When a V_O + NH complex near the a-HfO2/a-In2O3 interface (2.0 Å into the a-HfO2 from interface 1) is calculated with DFT (r2SCAN) (remark: one site in one model; a metastable level in HSE06; the passivant doesn't stay bonded at the defect; the same calculation in HSE06 missed its lab check), the +1/0 CTL referenced to the VBM of amorphous In2O3 is 0.60 eV.